Calculated properties

Q: What does hybrid DFT (HSE06) give for a substitutional Be impurity at the Si site adjacent to a substitutional Ti impurity at the Si site in 4H-SiC [P63mc] (4H polytype, charge -1, spin 1/2, on the hexagonal site of Si and the quasi-cubic site of Si, about C1 symmetry, nucleus: Si with 4 C at 1.86 to 1.90 Å, 1.86 Å from the atom with the most spin, the 2nd highest in isotropic coupling's size of 3 such)?
A: The net spin on the atom (in its Voronoi cell) is 0.004 electrons, the net s spin on the atom (in its PAW sphere) is -0.003 electrons, the net p spin on the atom (in its PAW sphere) is -0.007 electrons and the net d spin on the atom (in its PAW sphere) is 0.009 electrons.